Crystal & Space group & Functional & Remark & Result \\
\hline
Lu$_2$NiO$_4$ & P$\bar{1}$ & r2SCAN+U & - & max. atomic moment 1.66 Bohr magnetons; magnetization 0.00 T; min(E$_{non}$-FM) − E$_{FM}$ -73 meV per magnetic atom \\
CrRuSbO$_7$ & C222$_1$ & r2SCAN+U+rVV10 & the magnetic order is undecided & max. atomic moment 2.37 Bohr magnetons; magnetization 0.02 T; spin polarization ratio at the Fermi energy (absolute value) 36 %; min(E$_{non}$-FM) − E$_{FM}$ -33 meV per magnetic atom \\
Pt3RhO5 & P42/m & r²SCAN & the magnetic order is undecided & max. atomic moment 0.44 Bohr magnetons; magnetization 0.25 T; spin polarization ratio at the Fermi energy (absolute value) 65 %; min(E$_{non}$-FM) − E$_{FM}$ 6.3 meV per magnetic atom \\
SnIr$_2$O$_6$ & Pmn2$_1$ & r2SCAN+rVV10 & the magnetic order is undecided & max. atomic moment 0.26 Bohr magnetons; magnetization 0.00 T; spin polarization ratio at the Fermi energy (absolute value) 0.00 %; min(E$_{non}$-FM) − E$_{FM}$ -4 meV per magnetic atom \\
NiZrN2 & I41/amd & r²SCAN & - & max. atomic moment 1.42 Bohr magnetons; magnetization 0.00 T; min(E$_{non}$-FM) − E$_{FM}$ -223.5 meV per magnetic atom \\
Fr$_4$MnCl$_6$ & R$\bar{3}$c & r2SCAN+U & the magnetic order is undecided & max. atomic moment 4.55 Bohr magnetons; magnetization 0.14 T; min(E$_{non}$-FM) − E$_{FM}$ 0.0 meV per magnetic atom \\
CrZrSe3F & P-1 & r2SCAN+rVV10 & the magnetic order is undecided & max. atomic moment 2.98 Bohr magnetons; magnetization 0.28 T; spin polarization ratio at the Fermi energy (absolute value) 76 %; min(E$_{non}$-FM) − E$_{FM}$ 0.0 meV per magnetic atom \\
orthorhombic gadolinium molybdate & - & r²SCAN & the magnetic order is undecided & max. atomic moment 6.86 Bohr magnetons; magnetization 0.00 T; min(E$_{non}$-FM) − E$_{FM}$ 0.0 meV per magnetic atom \\
V$_5$Mn$_2$Zn$_3$ & P4/mmm & r²SCAN & - & max. atomic moment 2.87 Bohr magnetons; magnetization 0.00 T; spin polarization ratio at the Fermi energy (absolute value) 3 % \\
Sr3IrO5 & C2/c & HSE & - & max. atomic moment 0.51 Bohr magnetons; magnetization 0.00 T; min(E$_{non}$-FM) − E$_{FM}$ -6 meV per magnetic atom \\
Lu2RuO6 & I4/mmm & r²SCAN & the magnetic order is undecided & max. atomic moment 0.54 Bohr magnetons; magnetization 0.00 T; spin polarization ratio at the Fermi energy (absolute value) 0.00 %; min(E$_{non}$-FM) − E$_{FM}$ -2 meV per magnetic atom \\
TiVN2 & P2/c & r²SCAN & - & max. atomic moment 1.40 Bohr magnetons; magnetization 0.00 T; spin polarization ratio at the Fermi energy (absolute value) 0.00 %; min(E$_{non}$-FM) − E$_{FM}$ -180 meV per magnetic atom \\
ScTiMn$_3$Fe & C2/m & r²SCAN & - & max. atomic moment 2.93 Bohr magnetons; magnetization 0.48 T; spin polarization ratio at the Fermi energy (absolute value) 13 % \\
Zr3Mo2Co2Si2 & P21/m & r²SCAN & the magnetic order is undecided & max. atomic moment 1.30 Bohr magnetons; magnetization 0.18 T; spin polarization ratio at the Fermi energy (absolute value) 1 %; min(E$_{non}$-FM) − E$_{FM}$ 0.0 meV per magnetic atom \\
GeVO$_4$ & P$\bar{4}$2$_1$m & r2SCAN+U & - & max. atomic moment 0.83 Bohr magnetons; magnetization 0.00 T; min(E$_{non}$-FM) − E$_{FM}$ -4 meV per magnetic atom \\
Mn$_2$InTiTe$_5$ & P1 & r2SCAN+rVV10 & - & max. atomic moment 4.32 Bohr magnetons; magnetization 0.01 T; spin polarization ratio at the Fermi energy (absolute value) 33 %; min(E$_{non}$-FM) − E$_{FM}$ -213 meV per magnetic atom \\
NiTi$_7$N$_8$ & Fm$\bar{3}$m & r²SCAN & the magnetic order is undecided & max. atomic moment 1.50 Bohr magnetons; magnetization 0.21 T; spin polarization ratio at the Fermi energy (absolute value) 0.00 %; min(E$_{non}$-FM) − E$_{FM}$ 1 meV per magnetic atom \\
GeW$_2$O$_7$ & P1 & r2SCAN+U+rVV10 & - & max. atomic moment 0.87 Bohr magnetons; magnetization 0.00 T; min(E$_{non}$-FM) − E$_{FM}$ -31 meV per magnetic atom \\
Th$_2$Fe$_9$Si & P3m1 & r²SCAN & - & max. atomic moment 2.71 Bohr magnetons; magnetization 0.00 T; spin polarization ratio at the Fermi energy (absolute value) 0.00 %; min(E$_{non}$-FM) − E$_{FM}$ -10 meV per magnetic atom \\
CuFe$_2$HfC$_2$O$_4$F$_{12}$ & C2/c & r2SCAN+rVV10 & the magnetic order is undecided & max. atomic moment 3.99 Bohr magnetons; magnetization 0.16 T; min(E$_{non}$-FM) − E$_{FM}$ -73 meV per magnetic atom \\
MnAlOsO$_6$ & P$\bar{4}$2$_1$m & r²SCAN & - & max. atomic moment 2.39 Bohr magnetons; magnetization 0.00 T; min(E$_{non}$-FM) − E$_{FM}$ -121 meV per magnetic atom \\
SrZrSi & I4/mmm & r²SCAN & - & max. atomic moment 0.29 Bohr magnetons; magnetization 0.00 T; spin polarization ratio at the Fermi energy (absolute value) 0.00 %; min(E$_{non}$-FM) − E$_{FM}$ -9 meV per magnetic atom \\
RuSiO$_6$ & P$\bar{1}$ & r2SCAN+rVV10 & the magnetic order is undecided & max. atomic moment 1.07 Bohr magnetons; magnetization 0.06 T \\
CuCdO2 & Pmma & r2SCAN+U & - & max. atomic moment 0.59 Bohr magnetons; magnetization 0.00 T; min(E$_{non}$-FM) − E$_{FM}$ -127.3 meV per magnetic atom \\